{"compound": "substitutional W on Si sites at the Σ11 (113)[1-10] STGB in fluorite CoSi2", "system": "1.07 solute atoms per nm²", "method": "RPBE", "remark": "not checked against measurements", "E_seg (best site, relative to the matching site in bulk CoSi2, negative if bound) [eV]": -0.22}